First-principles data

- bulk Si (Fd-3m) containing Sn_Si defects at a site fraction of 0.781% (3.9×10²⁰ cm⁻³), periodic array of neutral dopants, at the undoped r2SCAN lattice: r2SCAN meta-GGA (remark: not checked against measurements) computed energy gap change attributable purely to doping-induced lattice strain 0.008 eV
- bulk Si (Fd-3m) containing As_Si defects at a site fraction of 1.85% (9.2×10²⁰ cm⁻³), periodic array of neutral dopants, at the undoped r2SCAN lattice: r2SCAN meta-GGA (remark: not checked against measurements) computed energy gap change attributable purely to doping-induced lattice strain 0.000 eV
- GaAs (F-43m) with 6.25% of the As atoms replaced by Ge (1.4×10²¹ cm⁻³), periodic array of neutral dopants, at the undoped r2SCAN lattice: r2SCAN meta-GGA (remark: not checked against measurements) computed energy gap change attributable purely to doping-induced lattice strain -0.010 eV
- bulk Si (Fd-3m) containing C_Si defects at a site fraction of 0.463% (2.3×10²⁰ cm⁻³), periodic array of neutral dopants, at the undoped r2SCAN lattice: r2SCAN meta-GGA (remark: not checked against measurements) computed energy gap change attributable purely to doping-induced lattice strain -0.010 eV
- GaAs (F-43m) with 6.25% of the Ga atoms replaced by B (1.4×10²¹ cm⁻³), periodic array of neutral dopants, at the undoped r2SCAN lattice: r2SCAN meta-GGA (remark: not checked against measurements) computed energy gap change attributable purely to doping-induced lattice strain 0.231 eV
- GaAs (F-43m) with N on 1.56% of the As sites (3.4×10²⁰ cm⁻³), periodic array of neutral dopants, at the undoped r2SCAN lattice: r2SCAN meta-GGA (remark: not checked against measurements) computed energy gap change attributable purely to doping-induced lattice strain 0.078 eV
- Ge (Fd-3m) with As on 3.12% of the Ge sites (1.4×10²¹ cm⁻³), periodic array of neutral dopants, at the undoped r2SCAN lattice: r2SCAN meta-GGA (remark: not checked against measurements; rough, as the carriers share unlike valleys) computed energy gap change attributable purely to doping-induced lattice strain -0.032 eV
- GaAs (F-43m) with Te on 3.7% of the As sites (8.1×10²⁰ cm⁻³), periodic array of neutral dopants, at the undoped r2SCAN lattice: r2SCAN meta-GGA (remark: not checked against measurements; rough, as the carriers share unlike valleys) computed energy gap change attributable purely to doping-induced lattice strain -0.137 eV
- Se-doped GaAs (F-43m, 8.1×10²⁰ cm⁻³, 3.7% of As sites substituted), periodic array of neutral dopants, at the undoped r2SCAN lattice: r2SCAN meta-GGA (remark: not checked against measurements; rough, as the carriers share unlike valleys) computed energy gap change attributable purely to doping-induced lattice strain -0.070 eV